Simulation summary

RbLiSe (P4/nmm), +1.2% uniaxial strain along [100] | PBEsol | lowest ω_opt(Γ) (< 0 if imaginary) 67.37 cm^-1 | orientationally averaged electronic relative permittivity εr,∞ 4.206 | directionally averaged long-wavelength refractive index 2.051
TaAu2 (Immm) | HSE06 | lowest ω_opt(Γ) (< 0 if imaginary) 82.43 cm^-1
Sc4NiPd2Zn (R-3m) | HSE06 | lowest ω_opt(Γ) (< 0 if imaginary) 58.35 cm^-1
C6H6N2OS2 (P2_1), at 0.5 GPa | r2SCAN+D3(BJ) | lowest ω_opt(Γ) (< 0 if imaginary) 56.09 cm^-1
PdPbBr6 (R-3m) | LDA | lowest ω_opt(Γ) (< 0 if imaginary) -58.10 cm^-1
CdHfF6 (P4/mmm) | LDA | lowest ω_opt(Γ) (< 0 if imaginary) -118.8 cm^-1
Cd2Zn5Te7 (R3m) | PET-OMAD-S (machine-learned potential) | lowest ω_opt(Γ) (< 0 if imaginary) 20.63 cm^-1
TiMoNi2Al4 (Pmm2) | PET-OMat-S (machine-learned potential) | lowest ω_opt(Γ) (< 0 if imaginary) 61.15 cm^-1
InCu5Sn2 (Pmm2) | SevenNet-l3i5 (machine-learned potential) | lowest ω_opt(Γ) (< 0 if imaginary) 27.59 cm^-1
AlPSnS (P3m1) | PET-OMAD-S+D3(BJ) (machine-learned potential) | lowest ω_opt(Γ) (< 0 if imaginary) 64.86 cm^-1
Lu2SiSe (R-3m) | MACE-MPA-0 (machine-learned potential) | lowest ω_opt(Γ) (< 0 if imaginary) 79.81 cm^-1
Fe5Co4Pd (P4/mmm) | MACE-MPA-0 (machine-learned potential) | lowest ω_opt(Γ) (< 0 if imaginary) 76.12 cm^-1
NaTi2Cl6 (P-31m) | SevenNet-0 (machine-learned potential) | lowest ω_opt(Γ) (< 0 if imaginary) 46.08 cm^-1
Sc3ZnS (Cmcm) | MACE-MPA-0 (machine-learned potential) | lowest ω_opt(Γ) (< 0 if imaginary) 71.78 cm^-1
MnFeHfSn2 (I-4m2) | PET-OMat-S (machine-learned potential) | lowest ω_opt(Γ) (< 0 if imaginary) 24.84 cm^-1
Co9ZnGa2 (P4/mmm) | PET-OMat-S (machine-learned potential) | lowest ω_opt(Γ) (< 0 if imaginary) 84.53 cm^-1
Fe5Co4Pt (P4/mmm) | MACE-MPA-0 (machine-learned potential) | lowest ω_opt(Γ) (< 0 if imaginary) 66.40 cm^-1
hcp lutecium | SevenNet-l3i5 (machine-learned potential) | lowest ω_opt(Γ) (< 0 if imaginary) 56.39 cm^-1
Os4Al (I4/m) | PET-OMat-S (machine-learned potential) | lowest ω_opt(Γ) (< 0 if imaginary) 98.76 cm^-1
Sr2GaP2O8F2 (P2_1/c) | PET-OMAD-S+D3(BJ) (machine-learned potential) | lowest ω_opt(Γ) (< 0 if imaginary) 61.34 cm^-1
MoAg2Co (Cmcm) | MACE-MPA-0 (machine-learned potential) | lowest ω_opt(Γ) (< 0 if imaginary) -57.66 cm^-1
CaMg2Ge2 (I4/mmm) | r2SCAN | lowest ω_opt(Γ) (< 0 if imaginary) 85.75 cm^-1
Zn2Fe3Ge (R-3m) | PET-OMat-S (machine-learned potential) | lowest ω_opt(Γ) (< 0 if imaginary) 57.90 cm^-1
AlB2-type tantalum diboride, +3.6% uniaxial strain along [11-20] | optB88-vdW | lowest ω_opt(Γ) (< 0 if imaginary) 330.3 cm^-1